Computed values

- cristobalite-like GeSe₂ in I4̄2d, Mn at an interstitial site (Mnᵢ): DD-RSH-CAM minimum Mn–Se interatomic distance in charge state +2 2.61 angstrom, minimum Mn–Se interatomic distance in charge state 0 2.52 angstrom, minimum Mn–Se interatomic distance in charge state -2 2.52 angstrom